Simulation summary

GFN1-xTB (tight binding) gives HfZrSi4N8 in Pm an average volume per atom of 12.9 Å³/atom.